{"compound": "rock-salt TiC", "space_group": "Fm-3m", "system": "+0.75% uniaxial strain along [001]", "method": "r2SCAN", "density of states within about 0.2 eV of the Fermi level [states/eV per atom]": 0.128, "Drude plasma energy (mean over directions) [eV]": 3.816, "Drude plasma energy (in the basal plane) [eV]": 3.809, "Drude plasma energy (along c) [eV]": 3.828, "resistivity times mean free path, ρλ (mean over directions) [10⁻¹⁶ Ω m²]": 23.35, "resistivity times mean free path, ρλ (in the basal plane) [10⁻¹⁶ Ω m²]": 23.39}
{"compound": "CdAgCu", "space_group": "I4mm", "method": "r2SCAN", "resistivity from phonons at 300 K (in the basal plane) [μΩ cm]": 4.365, "resistivity from phonons at 300 K (along c) [μΩ cm]": 5.546, "electron-phonon coupling constant λ": 0.311, "electrons' mean free path at 300 K [nm]": 18.53}
{"compound": "LaYTl2S4", "space_group": "P2/m", "system": "biaxially strained by +1.6% in the (001) plane", "method": "MS1", "energy relative to the unstrained cell [meV/atom]": 3.577, "mean in-plane stress, positive in tension [GPa]": 1.364}
{"compound": "WTiRuNi", "space_group": "Pmmm", "method": "HSE06", "volume [Å³/atom]": 13.7}
{"compound": "Fe2CrCSn", "space_group": "P4/mmm", "method": "mBEEF", "energy of formation [eV/atom]": 0.09}
{"compound": "LaIr3Pt2", "space_group": "P6/mmm", "method": "HSE06", "energy of formation [eV/atom]": -0.57}
{"compound": "Ge2SiN4", "space_group": "Fd-3m", "system": "+2% biaxial strain in the (111) plane", "method": "PET-OMat-S (machine-learned potential)", "mean lattice thermal conductivity at 300 K [W/(m K)]": 27.89, "lattice thermal conductivity across the c axis at 300 K [W/(m K)]": 26.86, "lattice thermal conductivity along the c axis at 300 K [W/(m K)]": 29.94, "mean lattice thermal conductivity at 300 K with a single isotope of each element [W/(m K)]": 29.30}
{"compound": "V2MoAl", "space_group": "P4_2/mmc", "method": "PET-OMAD-S (machine-learned potential)", "remark": "without LO-TO splitting", "top optical phonon [cm-1]": 377}